We ran BEEF-vdW on selenium-site antimony in Cu3AsSe4 in I-42m, no. 121 (on 1 of 16 sublattice sites) (remark: doubtful: it includes the strain energy of another functional's geometry) and found that its substitution energy is 0.75 eV. When Bi substituting for Sn in Sr2Rh3Sn in R-3m (1 in 4) is calculated with PBEsol, the substitution energy is 0.57 eV. When thorium-site niobium in K2BaThS4 in P2/m, no. 10 (on 1 of 4 sublattice sites) is calculated with r²SCAN, the substitution energy is 4.55 eV. We ran HSE06 on tungsten-site niobium (6-fold site) in a sheet of WSTe (on 1 of 12 sublattice sites) (remark: doubtful: it includes the strain energy of another functional's geometry) and found that its substitution energy is -1.05 eV. When silicon-site arsenic in Ga2SiTe in I-42d, no. 122 (on 1 of 8 sublattice sites) is calculated with rev-vdW-DF2 (remark: doubtful: it includes the strain energy of another functional's geometry), the substitution energy is -0.04 eV. When palladium-site silver in Rh7Pd in Fm-3m, no. 225 (on 1 of 4 sublattice sites) is calculated with PBEsol, the substitution energy is 0.89 eV. When sulfur-site tellurium (next to 2 Ca and 4 Ge) in Ca3GeS4 in Pmm2, no. 25 (on 1 of 16 sublattice sites) is calculated with MACE-MPA-0 (machine-learned potential), the substitution energy is 0.80 eV. We ran rMS-RPBEl on Cd substituting for Zn (site 2 of 3) in Ba2Au3Zn4Sn in C222 (1 in 12) (remark: doubtful: it includes the strain energy of another functional's geometry) and found that its substitution energy is 0.09 eV. We ran MACE-MPA-0 (machine-learned potential) on Al substituting for Zn (site 1 of 2) in MgCd4Zn2Te7 in Imm2 (1 in 4) and found that its substitution energy is 0.66 eV. We ran r²SCAN on germanium at a substitutional site in fcc Cu (on 1 of 27 sublattice sites) (remark: doubtful) and found that its substitution energy is 0.12 eV. When sulfur-site arsenic (site 7 of 10) in Ta3S5 in P1, no. 1 (on 1 of 20 sublattice sites) is calculated with SOGGA, the substitution energy is 2.14 eV. When antimony-site aluminum in famatinite Cu3SbS4 (on 1 of 4 sublattice sites) is calculated with r²SCAN, the substitution energy is -2.70 eV. We ran PBEsol on silicon-site germanium in SrPdAuSi2 in I-4m2, no. 119 (on 1 of 10 sublattice sites) and found that its substitution energy is 0.08 eV. We ran PBEsol on calcium-site lithium in CaCu2O3 in Pmmn, no. 59 (on 1 of 8 sublattice sites) and found that its substitution energy is 2.78 eV. When thallium-site germanium in Pd3TlH in Pm-3m, no. 221 (on 1 of 7 sublattice sites) is calculated with rMS-RPBEl (remark: doubtful: it includes the strain energy of another functional's geometry), the substitution energy is -0.35 eV. When germanium-site antimony in Ta2V2GeSi in P4mm, no. 99 (on 1 of 4 sublattice sites) is calculated with r²SCAN, the substitution energy is 1.74 eV. When boron-site carbon in TaAlB in C2/c, no. 15 (on 1 of 10 sublattice sites) is calculated with r²SCAN, the substitution energy is 1.84 eV. We ran r2SCAN+SOC on iridium-site ruthenium in Ir4InSe8 in I-4m2, no. 119 (on 1 of 8 sublattice sites) (remark: doubtful: it includes the strain energy of another functional's geometry) and found that its substitution energy is 0.32 eV. We ran r²SCAN on barium-site cesium (6-fold site) in Ba2TiO4 in P21/c, no. 14 (on 1 of 8 sublattice sites) and found that its substitution energy is 4.67 eV. When germanium-site silicon in Ru4Zn2GaGe in P4/mmm, no. 123 (on 1 of 4 sublattice sites) is calculated with MS-B86bl (remark: doubtful: it includes the strain energy of another functional's geometry), the substitution energy is -0.65 eV. We ran HSE06 on nickel-site copper in Zr2Ni2Ag in P4/mbm, no. 127 (on 1 of 12 sublattice sites) (remark: doubtful: it includes the strain energy of another functional's geometry) and found that its substitution energy is 0.63 eV. We ran r²SCAN on arsenic-site germanium in Sc8CAs3S3 in R-3m, no. 166 (on 1 of 6 sublattice sites) and found that its substitution energy is 1.48 eV. We ran HSE06 on Sn substituting for In in InGa2As3 in P1 (1 in 6) (remark: doubtful: it includes the strain energy of another functional's geometry) and found that its substitution energy is 1.49 eV. We ran HSE06 on niobium-site vanadium in YNbN2 in P63/mmc, no. 194 (on 1 of 8 sublattice sites) (remark: doubtful: it includes the strain energy of another functional's geometry) and found that its substitution energy is 1.26 eV.